Relaxed structures from a DFT study of a Si vacancy near the interface of HfO2/SiO2 on Si0.75Ge0.25(001) strained to Si

They can include metastable forms and reference structures, such as a clean host or a free molecule. Learned potentials proposed many of the starting structures, and made any amorphous part.

A periodic cell (Ge22H4Hf33O130Si99, charge -1, net moment 1 μB), relaxed in r2SCAN:
288
Lattice="10.8885 0 0 0 10.8885 0 1.0626 -0.3853 38.1647" pbc="T T T"
O 2.875 2.756 0.042
Si 9.513 9.427 0.046
O 8.548 8.109 0.106
Si 4.012 3.919 0.229
Si 1.649 1.706 0.317
Si 4.299 9.481 0.281
Si 7.384 7.006 0.432
Si 7.496 1.847 0.508
Si 9.18 3.583 0.514
Si 2.109 7.429 0.466
Ge 2.857 10.87 1.537
Si 8.487 0.063 1.648
Si 5.674 2.825 1.621
Si 3.005 5.562 1.633
Ge 5.728 8.179 1.642
Ge 0.117 2.715 1.747
Ge 8.484 5.444 1.802
Si 1.482 9.078 2.575
Si 4.317 1.347 2.902
Si 10.063 6.941 2.917
Ge 1.559 4.196 3.01
Ge 7.107 9.568 3.034
Si 9.837 1.223 3.141
Si 7.023 4.085 3.102
Si 4.426 6.75 3.064
Si 0.333 10.598 4.235
Si 5.64 0.012 4.35
Ge 2.951 2.683 4.33
Si 2.934 8.121 4.26
Si 8.412 2.652 4.401
Si 0.182 5.487 4.433
Ge 8.483 8.052 4.351
Si 5.709 5.401 4.486
Si 1.592 1.209 5.666
Si 7.02 1.322 5.722
Si 1.626 6.781 5.71
Si 4.289 9.486 5.696
Si 9.808 9.458 5.718
Si 4.296 4.045 5.751
Si 9.779 4.031 5.768
Si 7.069 6.776 5.805
Ge 8.415 -0.053 7.086
Si 2.986 -0.022 7.104
Si 0.246 2.61 7.082
Ge 5.653 2.666 7.116
Ge 2.951 5.423 7.133
Si 8.441 5.41 7.147
Ge 0.24 8.089 7.125
Si 5.666 8.14 7.118
Si 4.318 1.308 8.535
Si 9.773 1.307 8.498
Si 1.578 4.012 8.48
Ge 7.03 4.069 8.521
Si 4.347 6.769 8.522
Ge 1.605 9.512 8.511
Si 7.043 9.478 8.504
Si 9.767 6.745 8.556
Si 11.07 -0.059 9.886
Si 5.724 -0.03 9.886
Ge 8.393 2.645 9.92
Si 2.979 2.729 9.863
Si 5.663 5.418 9.922
Si 11.133 5.373 9.895
Ge 2.992 8.123 9.933
Si 8.393 8.128 9.901
Si 1.582 1.34 11.108
Si 4.334 4.059 11.327
Si 9.735 4.062 11.254
Si 1.588 6.741 11.29
Si 7.019 6.779 11.261
Si 4.405 9.513 11.259
Si 9.722 9.486 11.323
Si 7.027 1.288 11.362
Ge 2.99 0.056 12.489
Ge 11.085 2.608 12.523
Si 5.688 2.679 12.734
Ge 8.368 5.427 12.669
Si 3.003 5.48 12.679
Ge 5.71 8.139 12.724
Si 11.122 8.118 12.652
Si 8.363 -0.076 12.771
Ge 1.585 4.025 13.869
Si 1.666 9.542 13.853
Si 9.786 1.275 14.047
Si 4.312 1.289 14.062
Si 7.007 4.057 14.137
Si 9.768 6.802 14.066
Si 4.258 6.865 14.167
Ge 7.056 9.475 14.326
Si 2.66 2.457 15.219
Si 10.939 5.162 15.219
Si 0.565 0.13 15.274
Si 8.729 2.926 15.308
Si 3.276 8.727 15.343
Si 5.862 5.714 15.429
Si 5.077 10.37 15.382
Si 8.272 7.79 15.611
O 1.595 1.321 15.73
O 9.838 4.053 15.799
O 7.088 6.7 15.886
H 0.813 5.766 16.334
O 3.065 3.258 16.578
O 8.185 2.169 16.659
O 11.2 10.208 16.691
H 5.316 -0.095 16.794
O 2.496 8.626 16.827
O 5.136 5.369 16.857
O 8.908 8.044 17.118
Si 1.288 9.337 17.669
Si 2.598 3.352 18.119
O 6.485 3.523 18.068
Si 7.872 2.692 18.154
O 10.04 5.888 18.172
O 1.076 3.954 18.25
Si 5.322 4.627 18.268
Si 9.796 7.48 18.358
O 11.231 8.226 18.379
O 9.233 3.444 18.662
O 2.678 1.882 18.764
O 3.833 4.193 18.785
Si 10.508 4.468 18.814
O 1.953 10.245 18.84
O 7.472 1.473 19.117
O 5.94 5.556 19.45
Si 2.047 0.735 19.689
O 9.018 7.733 19.795
O 11.43 1.253 20.053
O 6.648 10.072 20.157
Si 7.517 0.547 20.424
O 10.718 4.715 20.391
O 9.106 0.247 20.651
Si 6.366 5.183 20.969
O 2.897 0.559 21.051
Si 10.379 1.029 21.234
O 7.811 4.531 21.258
Si 9.187 7.989 21.39
Hf 5.978 8.798 21.481
O 5.261 4.159 21.611
O 6.356 6.657 21.672
O 7.039 1.231 21.802
O 3.231 5.76 21.847
O 10.345 8.96 21.773
Hf 9.703 4.467 21.996
O 10.02 2.418 22.074
O 4.124 8.235 22.058
O 9.308 6.58 22.247
O 7.838 8.563 22.211
O 2.825 3.146 22.337
O 1.527 7.699 22.332
Si 3.866 4.365 22.371
O 11.047 0.291 22.516
Si 2.992 7.188 22.55
O 5.384 10.276 22.745
Hf 3.113 1.042 22.957
O 11.268 4.821 23.324
Hf 0.673 9.241 23.305
Hf 7.558 6.638 23.497
O 2.567 9.957 23.467
Hf 6.553 0.866 23.695
O 4.874 1.964 23.74
O 1.57 1.829 23.922
O 3.817 4.596 24.031
O 6.441 5.019 24.001
Hf 10.414 1.555 24.136
O 8.834 4.875 24.124
O 8.385 1.993 24.173
O 3.326 7.209 24.225
O 5.857 7.624 24.206
Hf 4.421 9.202 24.297
Hf 1.817 3.842 24.361
O 11.436 7.839 24.838
Hf 10.401 6.047 24.909
O 10.607 10.616 24.906
O 8.696 7.463 24.954
O 6.189 10.169 25.064
O 3.684 0.359 25.222
Hf 7.476 3.619 25.187
Hf 5.01 5.936 25.169
O 10.974 3.085 25.441
O 1.351 5.495 25.646
O 6.551 1.693 25.706
Hf 4.51 2.219 25.881
O 2.689 3.031 26.093
O 5.558 4.027 26.112
Hf 2.137 7.328 26.192
O 3.689 8.791 26.197
O 6.66 6.303 26.502
O 3.734 6.035 26.7
O 8.568 9.792 26.689
O 9.759 6.019 26.781
Hf 6.788 -0.216 26.928
O 1.421 0.797 27.023
Hf 8.265 7.61 26.954
O 1.252 9.143 27.033
Hf 10.488 10.443 26.963
O 7.962 3.789 27.076
Hf 2.988 10.498 27.067
O 9.887 1.473 27.206
Hf 0.917 2.74 27.357
O 4.653 0.924 27.518
O 6.453 8.853 27.73
Hf 6.472 4.947 28.072
O 1.929 6.94 28.248
O 9.942 7.976 28.184
O 7.223 1.167 28.36
O 10.353 3.94 28.368
Hf 8.838 2.522 28.546
O 2.203 3.839 28.518
O 4.867 3.718 28.649
Hf 3.349 5.506 28.718
O 7.992 6.204 28.717
Hf 9.922 5.877 28.923
O 5.195 6.426 29.033
O 2.75 9.75 29.027
O 10.589 10.364 29.04
Hf 11.697 8.542 29.138
Hf 5.554 1.916 29.384
O 0.898 1.91 29.516
O 7.27 3.507 29.575
Hf 5.709 8.374 29.564
O 5.368 10.534 29.842
O 3.686 1.555 30.07
O 11.053 6.956 30.263
O 9.25 1.92 30.432
Hf 2.318 3.02 30.409
O 7.319 8.234 30.534
O 2.861 5.151 30.607
Hf 3.559 10.402 30.694
Hf 10.868 0.526 30.75
O 9.519 4.701 30.905
O 0.899 9.386 31.038
O 4.355 8.51 31.068
O 5.803 2.556 31.401
Hf 7.895 3.281 31.571
O 1.911 0.893 31.761
O 1.021 3.695 31.87
Si 10.546 4.526 32.134
Si 7.679 8.396 32.103
O 7.017 4.956 32.249
O 3.46 3.417 32.289
O 9.134 7.795 32.294
Hf 11.131 7.878 32.278
O 9.84 0.15 32.422
O 2.355 7.234 32.472
O 7.457 9.944 32.492
Si 4.801 2.63 32.692
O 7.745 1.716 32.759
Hf 2.486 5.213 32.755
O 11.213 5.829 32.809
O 6.466 7.597 32.932
O 3.16 9.872 32.856
O 4.231 1.137 33.03
Si 8.371 0.271 33.083
Si 2.71 0.512 33.154
O 9.696 3.613 33.213
O 4.666 5.977 33.164
Hf 4.01 7.998 33.161
Si 6.322 5.95 33.287
O 5.426 3.343 34.014
O 11.024 8.877 33.968
O 1.883 0.82 34.462
O 8.227 0.113 34.703
O 2.415 5.355 34.729
O 7.113 5.822 34.703
Si 9.944 3.476 34.885
O 3.347 7.764 35.016
O 11.481 2.926 35.191
O 9.115 7.532 35.277
O 8.744 2.554 35.41
O 9.619 4.971 35.387
Si 10.57 8.288 35.396
O 3.45 2.595 35.452
Si 5.082 2.836 35.55
Si 1.925 1.994 35.594
Si 8.447 6.094 35.615
Si 7.777 1.278 35.732
O 6.162 1.604 35.686
Si 2.317 6.669 35.698
O 11.668 7.157 35.723
O 10.553 9.403 36.587
O 5.401 3.855 36.777
O 1.863 1.278 37.035
O 7.943 6.028 37.146
O 8.127 0.809 37.218
H 10.712 3.592 37.332
O 2.53 6.346 37.284
H 6.078 9.661 37.27
O 4.324 7.938 37.893

A periodic cell (Ge22H4Hf33O130Si99, charge -1, net moment 1 μB), relaxed in r2SCAN:
288
Lattice="10.8885 0 0 0 10.8885 0 1.0626 -0.3853 38.1647" pbc="T T T"
O 2.826 2.752 0.108
Si 9.918 8.983 0.121
Si 3.941 3.945 0.244
Si 1.568 7.365 0.245
O 8.601 8.003 0.15
Si 3.946 9.435 0.308
Si 1.571 1.733 0.374
Si 7.344 6.992 0.425
Si 7.55 1.751 0.536
Si 9.121 3.602 0.546
Ge 5.602 8.207 1.534
Si 5.657 2.795 1.636
Si 2.822 5.67 1.598
Si 8.685 10.83 1.617
Ge 2.692 0.002 1.669
Ge 0.053 2.77 1.798
Ge 8.402 5.458 1.851
Si 4.242 1.382 2.946
Ge 7.047 9.617 2.925
Ge 1.513 4.253 3.033
Si 4.284 6.854 3.033
Si 9.966 6.989 3.02
Si 1.308 9.337 3.018
Si 6.929 4.115 3.144
Si 9.77 1.283 3.205
Si 5.618 0.055 4.345
Si 8.34 2.724 4.444
Ge 2.91 2.762 4.375
Si 2.896 8.234 4.376
Ge 8.386 8.172 4.374
Si 5.603 5.502 4.466
Si 0.171 5.552 4.486
Si 0.261 10.832 4.508
Si 1.567 1.385 5.824
Si 6.963 1.376 5.755
Si 4.245 4.136 5.782
Si 9.72 4.113 5.804
Si 6.999 6.843 5.815
Si 1.588 6.86 5.781
Si 4.287 9.565 5.763
Si 9.704 9.551 5.805
Ge 5.598 2.738 7.138
Ge 8.331 0.026 7.168
Si 2.965 0.062 7.166
Si 11.083 2.75 7.182
Ge 2.905 5.493 7.193
Si 8.378 5.491 7.172
Si 5.641 8.213 7.176
Ge 11.059 8.164 7.169
Si 9.722 1.39 8.547
Ge 6.982 4.134 8.549
Ge 1.559 9.585 8.542
Si 4.284 1.39 8.591
Si 1.532 4.118 8.568
Si 4.31 6.839 8.566
Si 9.708 6.816 8.598
Si 6.99 9.548 8.581
Si 5.674 0.045 9.947
Si 11.027 0.015 9.921
Si 2.937 2.805 9.915
Ge 8.343 2.72 9.964
Si 5.622 5.483 9.96
Si 11.078 5.466 9.958
Ge 2.945 8.193 9.966
Si 8.352 8.198 9.954
Si 1.542 1.407 11.146
Si 9.69 4.13 11.297
Si 1.546 6.822 11.339
Si 6.979 6.843 11.301
Si 4.356 9.578 11.3
Si 6.989 1.357 11.41
Si 4.297 4.127 11.37
Si 9.686 9.557 11.364
Ge 2.943 0.118 12.526
Ge 11.045 2.673 12.557
Si 2.961 5.545 12.714
Ge 8.325 5.49 12.708
Si 11.083 8.194 12.698
Si 8.326 -0.011 12.811
Si 5.648 2.743 12.776
Ge 5.669 8.204 12.758
Ge 1.552 4.082 13.902
Si 1.633 9.605 13.896
Si 4.276 1.339 14.092
Si 9.76 1.33 14.08
Si 9.734 6.859 14.097
Si 6.975 4.113 14.173
Si 4.226 6.919 14.197
Ge 7.023 9.534 14.362
Si 2.63 2.508 15.244
Si 10.908 5.22 15.25
Si 0.535 0.187 15.318
Si 8.703 2.981 15.332
Si 3.248 8.775 15.366
Si 5.042 10.425 15.418
Si 5.831 5.766 15.457
Si 8.238 7.842 15.638
O 1.558 1.386 15.774
O 9.807 4.111 15.829
O 7.049 6.76 15.917
H 0.787 5.828 16.359
O 3.067 3.306 16.594
O 8.162 2.205 16.672
O 11.176 10.255 16.73
H 5.275 -0.034 16.828
O 2.462 8.647 16.842
O 5.109 5.405 16.882
O 8.887 8.079 17.141
Si 1.264 9.364 17.69
Si 2.592 3.38 18.133
O 6.465 3.548 18.087
Si 7.853 2.717 18.171
O 1.064 3.969 18.248
O 10.025 5.908 18.18
Si 5.305 4.656 18.286
Si 9.778 7.499 18.37
O 11.208 8.253 18.4
O 9.221 3.463 18.674
O 2.687 1.903 18.763
O 3.819 4.224 18.812
Si 10.499 4.485 18.816
O 1.955 10.261 18.852
O 7.455 1.491 19.125
O 5.939 5.587 19.457
Si 2.064 0.753 19.691
O 8.994 7.735 19.804
O 0.563 1.277 20.057
O 6.668 10.064 20.145
Si 7.532 0.541 20.413
O 10.729 4.728 20.39
O 9.126 0.247 20.609
O 2.924 0.562 21.043
Si 6.386 5.185 20.963
Si 10.389 1.026 21.221
O 7.83 4.527 21.236
Si 9.193 7.984 21.395
Hf 6.001 8.791 21.471
O 5.285 4.15 21.594
O 6.386 6.654 21.677
O 7.071 1.207 21.805
O 3.249 5.747 21.819
O 10.364 8.945 21.756
Hf 9.715 4.454 21.99
O 4.149 8.219 22.04
O 10.028 2.408 22.068
O 9.322 6.572 22.247
O 7.855 8.565 22.226
O 2.853 3.13 22.326
Si 3.888 4.355 22.348
O 1.55 7.688 22.307
O 11.044 0.271 22.499
Si 3.013 7.175 22.526
O 5.391 10.268 22.733
Hf 3.15 1.021 22.951
O 11.292 4.802 23.306
Hf 0.693 9.224 23.288
Hf 7.582 6.625 23.498
O 2.585 9.941 23.451
Hf 6.579 0.839 23.693
O 4.905 1.949 23.744
O 1.59 1.8 23.893
O 3.839 4.591 24.005
O 6.471 4.994 23.974
Hf 10.434 1.526 24.122
O 8.86 4.852 24.113
O 8.408 1.968 24.165
O 3.347 7.196 24.201
O 5.88 7.603 24.204
Hf 1.847 3.814 24.332
Hf 4.44 9.182 24.284
O 11.463 7.812 24.817
Hf 10.43 6.018 24.894
O 10.632 10.584 24.89
O 8.732 7.44 24.95
O 6.223 10.134 25.045
Hf 5.042 5.907 25.141
O 3.72 0.323 25.21
Hf 7.502 3.593 25.172
O 11 3.061 25.416
O 1.382 5.466 25.624
O 6.583 1.656 25.705
Hf 4.544 2.181 25.884
O 2.72 2.994 26.053
O 5.587 3.994 26.082
Hf 2.161 7.301 26.163
O 3.719 8.758 26.185
O 6.704 6.249 26.478
O 3.762 6.004 26.659
O 8.599 9.754 26.68
O 9.79 5.974 26.767
Hf 6.814 -0.261 26.914
Hf 8.297 7.57 26.945
Hf 10.517 10.402 26.949
O 1.455 0.757 26.994
O 1.28 9.103 27.018
O 7.997 3.739 27.062
Hf 3.019 10.456 27.061
O 9.922 1.435 27.182
Hf 0.94 2.695 27.316
O 4.697 0.862 27.505
O 6.488 8.797 27.704
Hf 6.512 4.894 28.053
O 1.962 6.895 28.22
O 9.971 7.928 28.172
O 7.269 1.112 28.348
O 10.391 3.891 28.351
Hf 8.878 2.473 28.537
O 2.242 3.776 28.466
O 4.909 3.641 28.604
Hf 3.382 5.454 28.648
O 8.021 6.157 28.706
Hf 9.954 5.828 28.908
O 5.228 6.366 28.998
O 2.771 9.709 29.017
O 10.619 10.317 29.025
Hf 0.837 8.493 29.122
Hf 5.605 1.857 29.372
O 0.931 1.843 29.49
Hf 5.761 8.314 29.541
O 7.303 3.451 29.561
O 5.414 10.47 29.821
O 3.73 1.484 30.039
O 11.089 6.903 30.242
Hf 2.363 2.948 30.348
O 9.286 1.861 30.422
O 2.914 5.085 30.529
O 7.376 8.203 30.513
Hf 10.905 0.47 30.745
Hf 3.603 10.345 30.679
O 9.549 4.641 30.881
O 4.392 8.447 31.024
O 0.92 9.334 31.026
O 5.85 2.485 31.396
Hf 7.936 3.218 31.561
O 1.95 0.826 31.751
O 1.059 3.642 31.795
Si 10.585 4.463 32.102
Si 7.73 8.368 32.084
O 3.506 3.347 32.21
O 7.092 4.9 32.242
O 9.183 7.769 32.297
Hf 11.179 7.828 32.274
O 9.887 0.104 32.432
O 2.399 7.18 32.409
O 7.501 9.91 32.482
Hf 2.524 5.148 32.614
Si 4.832 2.573 32.678
O 7.794 1.673 32.771
O 11.258 5.769 32.759
O 3.211 9.809 32.843
O 6.516 7.56 32.899
O 4.259 1.084 33.028
Si 8.416 0.227 33.094
O 4.737 5.921 33.065
Hf 4.066 7.923 33.104
Si 2.743 0.446 33.151
O 9.756 3.549 33.194
Si 6.382 5.911 33.252
O 5.425 3.295 34.01
O 11.126 8.793 33.99
O 1.914 0.75 34.463
O 2.538 5.122 34.57
O 8.254 0.064 34.714
O 7.164 5.815 34.678
Si 9.979 3.417 34.872
O 3.421 7.581 34.94
O 11.504 2.861 35.201
O 9.224 7.475 35.317
O 8.779 2.5 35.402
O 9.638 4.909 35.367
Si 10.738 8.117 35.4
O 3.476 2.494 35.475
Si 2.418 6.418 35.535
O 11.76 6.878 35.543
Si 1.942 1.924 35.603
Si 5.093 2.789 35.553
Si 8.495 6.054 35.607
Si 7.805 1.236 35.741
O 6.196 1.579 35.693
O 10.938 9.092 36.688
O 5.367 3.814 36.787
O 1.843 1.249 37.064
O 2.665 5.997 37.073
O 7.963 5.991 37.13
O 8.146 0.772 37.232
H 5.602 9.663 37.25
H 10.666 3.625 37.371
O 3.807 8.042 37.988

A periodic cell (Ge22H4Hf33O130Si99), relaxed in r2SCAN:
288
Lattice="10.8885 0 0 0 10.8885 0 1.0626 -0.3853 38.1647" pbc="T T T"
Si 9.716 8.588 0.049
O 2.808 2.721 0.151
Si 3.901 3.942 0.239
Si 1.465 7.222 0.198
Si 7.571 7.244 0.332
Si 3.824 9.392 0.294
Si 1.519 1.74 0.383
Si 7.499 1.854 0.536
Si 9.115 3.697 0.539
O 9.557 9.932 1
Ge 5.632 8.262 1.469
Si 5.625 2.872 1.636
Si 2.782 5.661 1.584
Ge 2.607 -0.017 1.679
Si 8.525 0.093 1.789
Ge 10.903 2.811 1.815
Ge 8.486 5.639 1.801
Si 4.186 1.42 2.961
Ge 1.481 4.284 3.049
Si 4.279 6.883 2.97
Ge 6.926 9.688 2.986
Si 6.962 4.246 3.11
Si 10.042 7.179 3.149
Si 1.227 9.328 3.15
Si 9.734 1.391 3.285
Si 5.543 0.128 4.397
Ge 2.88 2.813 4.392
Si 5.588 5.566 4.448
Si 2.901 8.23 4.389
Ge 8.346 8.296 4.415
Si 8.305 2.838 4.469
Si 0.195 5.617 4.526
Si 0.191 0.005 4.573
Si 1.553 1.436 5.848
Si 6.929 1.457 5.768
Si 4.239 4.189 5.781
Si 9.69 4.202 5.829
Si 1.603 6.899 5.836
Si 6.975 6.897 5.819
Si 4.237 9.621 5.792
Si 9.657 9.625 5.882
Si 2.928 0.108 7.203
Ge 8.286 0.115 7.208
Ge 5.572 2.8 7.161
Si 11.058 2.813 7.189
Ge 2.915 5.529 7.227
Si 8.349 5.562 7.199
Ge 11.045 8.216 7.193
Si 5.617 8.27 7.183
Si 4.261 1.442 8.609
Si 9.698 1.462 8.57
Si 1.519 4.162 8.583
Ge 6.96 4.191 8.571
Si 4.305 6.89 8.588
Si 9.689 6.873 8.62
Ge 1.53 9.635 8.577
Si 6.956 9.608 8.597
Si 10.998 0.074 9.94
Si 2.916 2.85 9.934
Si 5.646 0.096 9.968
Ge 8.32 2.78 9.989
Si 5.609 5.537 9.987
Si 11.059 5.511 9.969
Ge 2.928 8.24 9.984
Si 8.329 8.257 9.966
Si 1.523 1.455 11.163
Si 9.674 4.18 11.318
Si 1.528 6.864 11.35
Si 6.966 6.895 11.32
Si 4.336 9.622 11.32
Si 6.968 1.404 11.425
Si 4.278 4.173 11.385
Si 9.659 9.611 11.38
Ge 2.92 0.16 12.538
Ge 11.027 2.718 12.573
Ge 8.31 5.538 12.725
Si 2.941 5.587 12.728
Si 11.062 8.239 12.702
Si 8.302 0.036 12.829
Si 5.627 2.787 12.79
Ge 5.654 8.25 12.777
Ge 1.536 4.122 13.917
Si 1.615 9.644 13.901
Si 4.258 1.376 14.1
Si 9.745 1.369 14.09
Si 9.721 6.903 14.108
Si 6.961 4.152 14.182
Si 4.212 6.956 14.206
Ge 7.005 9.578 14.384
Si 0.518 0.219 15.329
Si 2.614 2.543 15.254
Si 8.688 3.017 15.341
Si 10.894 5.262 15.263
Si 3.229 8.806 15.37
Si 5.019 10.464 15.431
Si 5.814 5.8 15.469
Si 8.225 7.879 15.652
O 1.539 1.421 15.774
O 9.789 4.152 15.827
O 7.029 6.801 15.91
H 0.778 5.871 16.366
O 3.063 3.336 16.596
O 8.149 2.227 16.668
O 11.161 10.278 16.731
H 5.247 0.012 16.839
O 2.436 8.659 16.832
O 5.1 5.43 16.888
O 8.876 8.1 17.149
Si 1.248 9.382 17.693
Si 2.584 3.399 18.139
O 6.448 3.555 18.076
Si 7.84 2.73 18.174
O 1.053 3.98 18.235
O 10.021 5.922 18.173
Si 5.297 4.671 18.291
Si 9.767 7.51 18.378
O 11.193 8.273 18.401
O 9.21 3.479 18.664
O 2.69 1.918 18.755
O 3.809 4.247 18.816
Si 10.49 4.497 18.813
O 1.959 10.277 18.838
O 7.446 1.499 19.122
O 5.945 5.596 19.455
Si 2.073 0.765 19.686
O 8.979 7.731 19.806
O 0.573 1.286 20.051
O 6.678 10.056 20.128
Si 7.54 0.534 20.401
O 10.729 4.735 20.384
O 9.137 0.244 20.576
O 2.94 0.558 21.029
Si 6.396 5.18 20.959
Si 10.393 1.019 21.206
O 7.839 4.517 21.22
Si 9.194 7.975 21.397
Hf 6.013 8.783 21.458
O 5.296 4.138 21.579
O 6.399 6.646 21.676
O 10.373 8.932 21.74
O 7.089 1.189 21.799
O 3.259 5.731 21.803
Hf 9.719 4.442 21.986
O 4.166 8.203 22.036
O 10.03 2.397 22.057
O 9.325 6.562 22.245
O 7.86 8.562 22.228
O 2.865 3.114 22.314
Si 3.898 4.341 22.333
O 1.563 7.677 22.286
O 11.044 0.256 22.482
Si 3.023 7.158 22.512
O 5.396 10.256 22.72
Hf 3.166 1.004 22.941
O 11.303 4.785 23.294
Hf 0.704 9.207 23.271
O 2.595 9.927 23.436
Hf 7.589 6.61 23.497
Hf 6.59 0.819 23.686
O 4.918 1.933 23.74
O 1.6 1.779 23.875
O 3.85 4.576 23.99
O 6.484 4.971 23.963
Hf 10.443 1.505 24.106
O 8.87 4.831 24.102
O 8.418 1.95 24.158
O 3.354 7.176 24.187
O 5.889 7.58 24.206
Hf 1.86 3.793 24.314
Hf 4.45 9.16 24.269
O 11.475 7.789 24.797
Hf 10.441 5.995 24.881
O 8.745 7.418 24.947
O 10.645 10.563 24.877
O 6.238 10.108 25.029
Hf 5.054 5.882 25.129
O 3.735 0.298 25.201
Hf 7.515 3.571 25.164
O 11.011 3.039 25.401
O 1.392 5.441 25.611
O 6.596 1.629 25.7
Hf 4.559 2.157 25.88
O 2.731 2.968 26.034
O 5.599 3.969 26.074
Hf 2.173 7.277 26.139
O 3.732 8.732 26.17
O 6.721 6.212 26.471
O 3.772 5.976 26.642
O 8.614 9.723 26.671
O 9.799 5.938 26.756
Hf 8.307 7.539 26.938
Hf 10.53 10.377 26.932
Hf 6.828 10.595 26.899
O 1.469 0.729 26.987
O 1.29 9.074 27.001
Hf 3.035 10.429 27.045
O 8.007 3.702 27.06
O 9.935 1.408 27.17
Hf 0.948 2.666 27.29
O 4.711 0.828 27.499
O 6.504 8.763 27.694
Hf 6.524 4.857 28.045
O 1.972 6.86 28.198
O 9.983 7.89 28.164
O 7.284 1.071 28.342
O 10.404 3.853 28.343
O 2.253 3.736 28.448
Hf 8.889 2.438 28.528
O 4.921 3.594 28.593
Hf 3.39 5.419 28.618
O 8.034 6.117 28.703
Hf 9.967 5.792 28.889
O 5.234 6.329 28.984
O 2.796 9.659 28.994
O 10.632 10.281 29.015
Hf 0.856 8.46 29.092
Hf 5.617 1.81 29.361
O 0.943 1.8 29.491
Hf 5.77 8.278 29.525
O 7.312 3.405 29.559
O 5.418 10.424 29.815
O 3.741 1.432 30.036
O 11.117 6.865 30.224
Hf 2.383 2.903 30.322
O 9.295 1.815 30.42
O 2.931 5.046 30.506
O 7.377 8.163 30.51
Hf 10.917 0.431 30.735
Hf 3.601 10.296 30.667
O 9.562 4.597 30.869
O 4.408 8.403 31.024
O 0.969 9.299 30.999
O 5.872 2.426 31.399
Hf 7.952 3.161 31.551
O 1.963 0.777 31.759
O 1.081 3.601 31.774
Si 10.605 4.42 32.079
Si 7.753 8.329 32.074
O 3.53 3.303 32.184
Hf 11.213 7.783 32.218
O 7.13 4.844 32.259
O 9.224 7.761 32.254
O 9.905 0.056 32.438
O 2.423 7.133 32.395
O 7.514 9.865 32.493
Hf 2.544 5.101 32.568
Si 4.845 2.525 32.671
O 11.279 5.726 32.739
O 7.817 1.63 32.79
O 6.565 7.504 32.911
O 3.234 9.763 32.851
O 4.762 5.878 33.036
Si 8.435 0.18 33.1
O 4.266 1.048 33.052
Hf 4.088 7.877 33.082
Si 2.756 0.396 33.154
O 9.787 3.5 33.179
Si 6.4 5.858 33.247
O 5.426 3.252 34.012
O 11.212 8.736 33.963
O 1.93 0.695 34.477
O 2.593 5.025 34.531
O 8.264 0.014 34.729
O 7.139 5.738 34.706
Si 9.998 3.363 34.845
O 3.451 7.506 34.934
O 9.249 7.383 35.125
O 11.52 2.821 35.199
Si 10.764 7.984 35.3
O 8.807 2.449 35.395
O 9.639 4.841 35.368
O 3.489 2.433 35.507
Si 5.1 2.75 35.55
Si 8.514 6.005 35.548
Si 2.458 6.321 35.481
O 11.789 6.756 35.491
Si 1.95 1.881 35.598
Si 7.823 1.2 35.739
O 6.216 1.554 35.716
O 10.81 8.834 36.688
O 5.351 3.782 36.793
O 2.7 5.891 37.027
O 1.814 1.235 37.078
O 8.113 6.115 37.112
H 5.376 9.626 37.196
O 8.172 0.779 37.254
H 10.723 3.65 37.371
O 3.627 8.022 38.08
